Computed values

| Compound | Space group | System | Theory | Remark | ΔEf [eV atom⁻¹] | lab value |
|---|---|---|---|---|---|---|
| Cu₂MnHfS₄ | Fmm2 | - | r2SCAN | - | -1.01 | - |
| MgMn₂Hg₂Te₅ | Cm | - | PBEsol | - | -0.18 | - |
| LaLuAl₂O₆ | P3̄m1 | - | r2SCAN | - | -3.45 | - |
| Zr₂AuGa₃ | R3̄m | - | mBEEF | doubtful: it includes the strain energy of another functional's geometry | -0.67 | - |
| MgHg2S3 | P-3m1 | - | SCAN+rVV10 | - | -0.56 | - |
| YGe | P6₃/mmc | NiAs-type input structure | SCAN | doubtful: it includes the strain energy of another functional's geometry | -0.64 | - |
| Au5Sn | P2/m | - | r2SCAN | - | 0.01 | Au5Sn (ζ′, hcp, R32): formation enthalpy = -34.8 kJ/mol |
| Hf₂VMoN₂ | Amm2 | - | RPA@r2SCAN | - | -0.90 | - |
| Nb₈Ru₃Cu₅ | P4mm | - | HSE06 | - | -0.04 | - |
| Ca₆Cd₂N | Fm3̄m | - | PET-OMat-S (machine-learned potential) | - | -0.45 | - |
| TiAg₂Al₄ | R3̄m | - | MACE-MPA-0 (machine-learned potential) | - | -0.10 | - |
| Ti₂PdNiSi₄ | Pm | - | rev-vdW-DF2 | doubtful: it includes the strain energy of another functional's geometry | -0.51 | - |
| RhCo₂Cu₂Al | Imm2 | - | PBEsol | - | 0.02 | - |
| MgLa₂HfO₆ | R3̄ | - | vdW-DF-cx | doubtful: it includes the strain energy of another functional's geometry | -3.56 | - |
| Sr₄Ag₃Ga | Pmm2 | - | r2SCAN | - | -0.32 | - |
| MgLaIrGe₂ | F222 | ordered F222 structure | r2SCAN | - | -0.70 | - |
| Ni₂CuPb | Fm3̄m | - | PET-OMat-S (machine-learned potential) | - | 0.18 | - |
| Cu₃ZnAl₂ | Imma | - | PET-MAD-S 1.6 (machine-learned potential) | - | -0.19 | - |
| CaAg₆Sn₂ | P4/mmm | - | HSE06 | - | -0.14 | - |
| MgCd2HgSTe3 | Pm | - | LDA | doubtful: it includes the strain energy of another functional's geometry | -0.46 | - |
| Zr₃Fe₂Ni | I4/mmm | - | r2SCAN | doubtful | -0.14 | - |
| SnZnO₂ | P2₁/m | - | LDA | doubtful: it includes the strain energy of another functional's geometry | -1.45 | - |
| La₄Y₂Ge₃Se₃ | C2/m | - | r2SCAN | - | -1.65 | - |
| MgCd₃O₄ | Cmmm | ordered Immm structure | LDA | doubtful: it includes the strain energy of another functional's geometry | -1.68 | - |
| Ti₂CuAl | P2₁/m | - | r2SCAN | - | -0.22 | - |
| Ru₂VO₆ | P4̄2₁m | - | HSE06 | doubtful: it includes the strain energy of another functional's geometry | -1.45 | - |
| HfZrTaTe₆ | P3m1 | - | rev-vdW-DF2 | - | -0.65 | - |
| Pd₄InSn₂Sb | I4/mmm | - | vdW-DF2 | - | -0.23 | - |
| WIr3Co2 | C2/m | - | MACE-MPA-0 (machine-learned potential) | - | -0.02 | - |
| Al6Sn5 | R-3c | - | r2SCAN+D3(BJ) | doubtful: it includes the strain energy of another functional's geometry | 0.17 | - |
| ScPt₆Zn | P4/mmm | - | HSE06 | - | -0.84 | - |
| GeTe₂ | P4₁2₁2 | - | MACE-MPA-0 (machine-learned potential) | doubtful: it relaxed to a cell whose proportions differ from the given one's by over 8% | 0.02 | - |